DFT results

1. tetragonal (P42/nmc) ZrO2 with La on 12.5% of the cation sites and F on 6.25% of the anion sites, stress-free, one quasi-random Zr28La4O60F4 cell: hybrid DFT (HSE06) (remark: not checked against measurements; the tetragonal cell is distorted, and is tetragonal only on average) calculated band-gap energy (counting any defect levels) 5.62 eV
2. hexagonal MoSi2, O at an interstitial site, chemical potentials referenced to the elemental phases: rev-vdW-DF2 with HSE06 band edges (remark: an unsure finite-size correction; a lower state may be missing; not checked against measurements) midgap formation energy 0.63 eV, equilibrium charge state for a mid-gap Fermi level 0.00 e
3. gaseous Al(SH)2⁺, cation of: bis(sulfanyl)aluminium: ωB97M-V//ωB97X-D3(BJ) 2S+1 (ground state) 1
4. the reaction Rh(acac)(CO)2* → Rh(acac)(CO)* + CO* on Rh(111) precovered with 10.2 O per nm², 1.57 nm² cell, acac: acetylacetonate: harmonic transition-state theory on RPBE//rev-vdW-DF2 (remark: any barrier to entering the layer is left out; DFT didn't follow the whole path; may be too fast, as any rise to the separated fragments isn't counted) log10(reaction probability per collision from the gas) at 300 °C, site blocking by the layer ignored -17.6
5. the gas-phase reaction SiH3(OtBu) → SiH2(OtBu) + H: r2SCAN-D4//PBE0-D3(BJ) bond-breaking enthalpy at 298 K 366.0 kJ/mol
6. Si–N bond cleavage by aqueous H2F3⁻ in the silicon nitride cluster model Si(NHSiH3)3-NH2, associative attack at 1 molar etchant, with 3 more water molecules included explicitly: LC-ωPBE-D3(BJ)/SMD//B3LYP-D4 (remark: this method missed its lab check) free energy of the pre-reaction complex with respect to the isolated reactants at 25 °C -2.7 kJ/mol, free energy of the Si–F bond-forming transition state TS1 relative to the isolated reactants at 25 °C 26.6 kJ/mol, Gibbs free energy of the intermediate (adduct) relative to the separated reactants at 25 °C -38.0 kJ/mol, relative Gibbs energy of TS2 (Si-N cleavage and H transfer, 25 °C, separated reactants = 0) -6.3 kJ/mol, Gibbs free energy of the product complex relative to the separated reactants at 25 °C -69.8 kJ/mol
7. clean (0001) face of Al2O3 in the alpha phase, O atom (in C2H3O2; bonded to C; accepting an H bond from O) of reacted acetic acid (split into C2H3O2 (on Al) and H (on O)), at a coverage of 0.73/nm²: r2SCAN+rVV10 (remark: other products may be lower) d_O-C 1.24 Å, H-bond distance as acceptor, measured to the H on the donor O 1.52 Å, height z (z = 0 at the top heavy atom of the adsorbate-free surface) 2.3 Å
8. NiCl2(s) (space group R-3m), etch reaction NiCl2(s) + Htfac(g) → NiCl(tfac)(g) + HCl(g) (tfac = trifluoroacetylacetonate): RPBE//r2SCAN+rVV10 (remark: only r2SCAN+rVV10 has a lab check's verdict) overall reaction energy per removed atom 0.94 eV